Calculated properties

Compound, Symmetry, Case, Theory, Remark, Surface energy [J/m²], lab value
Ir3Pt(010) slab, "Pmmn, #59", 5.8 Å thick layer, PBEsol, -, 3.0, -
TiW2, Fmmm, "(100) surface, 9.5 Å film", PBEsol, doubtful: it includes the strain energy of another functional's geometry, 3.4, -
NbO4Ti(010) slab, "Cmmm, #65", 13.6 Å thick layer, r2SCAN, -, 0.6, -
AsIn2Sb(11-20) slab, "P3m1, #156", 4.4 Å thick layer, PET-OMat-S+D3(BJ) (machine-learned potential), -, 0.5, -
Fe3Ni2(001) slab, "Immm, #71", 13.1 Å thick layer, PBEsol, -, 2.5, -
AlGaInN3(001) slab, "P21, #4", 14.7 Å thick layer, PBE+D3, doubtful: it includes the strain energy of another functional's geometry, 2.3, -
MgBe3O4, Cm, "(010) surface, 4.3 Å film", MACE-MPA-0 (machine-learned potential), -, 1.1, -
MgZn3O4, R3m, "(11-20) surface, 6.4 Å film", rigid-ion Morse (force field), -, 1.3, -
Al2Ga3P5(11-20) slab, "R3m, #160", 3.9 Å thick layer, PET-OMAD-S+D3(BJ) (machine-learned potential), -, 1.0, -
AsBaPRh2(100) slab, "I4mm, #107", 4.0 Å thick layer, PBEsol, -, 1.1, -
Co3Fe(111) slab, "Pm-3m, #221", 6.0 Å thick layer, PET-OMat-S (machine-learned potential), -, 2.2, -
potarite (HgPd), -, "(110)-oriented surface, 10.6 Å thick layer", PBE, doubtful: it includes the strain energy of another functional's geometry, 0.6, -
Ga3Al2Sb5, R3m, "(11-20) surface, 8.8 Å film", PET-OMat-S (machine-learned potential), -, 0.5, -
MnPtSb, F-43m, "(110) surface, 6.6 Å film", PET-OMat-S (machine-learned potential), -, 1.0, -
SrZn2Sb2, P-3m1, "(11-20) surface, 9.0 Å film", r2SCAN, doubtful: it includes the strain energy of another functional's geometry, 0.5, -
CrFe4, C2/m, "(100) surface, 5.7 Å film", MEAM (force field), -, 2.4, -
HfTiSi4, Amm2, "(010) surface, 3.6 Å film", LDA, doubtful: it includes the strain energy of another functional's geometry, 2.4, -
GaAlO3, R-3, "(11-20) surface, 9.9 Å film", r2SCAN, -, 1.9, -
AgCuZn3, P3m1, "(11-20) surface, 6.4 Å film", LDA, doubtful: it includes the strain energy of another functional's geometry, 1.4, -
Ag3Au(11-20) slab, "R-3m, #166", 7.2 Å thick layer, PBEsol, -, 1.2, -
rock-salt CdO(001) slab, -, 9.6 Å thick layer, SevenNet-0 (machine-learned potential), -, 0.5, "CdO (Fm-3m): mean surface energy 0.5 J/m² (rough surface enthalpy from heat of dissolution of powder, heat of solution calorimetry)"
LaIn3, Pm-3m, "(111) surface, 5.4 Å film", PET-OMAD-S (machine-learned potential), -, 0.7, -
body-centered tetragonal OZn(100) slab, -, 11.1 Å thick layer, PBE, doubtful: it includes the strain energy of another functional's geometry, 0.6, -
monoclinic AlNbO4(100) slab, -, 17.5 Å thick layer, SevenNet-0 (machine-learned potential), -, 1.3, -
AlN3ScY(11-20) slab, "P3m1, #156", 4.8 Å thick layer, PBEsol, -, 2.6, -
AlInO3, P63/mmc, "(10-10) surface, 11.4 Å film", r2SCAN, -, 1.2, -
AlTi(11-20) slab, "P-6m2, #187", 8.6 Å thick layer, r2SCAN, doubtful: it includes the strain energy of another functional's geometry, 1.6, -
C3TiZr2(001) slab, "Immm, #71", 14.6 Å thick layer, PBE, -, 3.1, -
MnFe2, Fmmm, "(001) surface, 12.1 Å film", PBE, -, 2.5, -
Bi2Ca(001) slab, "Cmcm, #63", 4.5 Å thick layer, PBEsol, -, 0.6, -
α-SnS, Pnma, "(110) surface, 7.6 Å film", LDA, doubtful: it includes the strain energy of another functional's geometry, 0.5, -
Ni2GeSi, Pmc21, "(010) surface, 5.7 Å film", PET-OMat-S (machine-learned potential), -, 1.8, -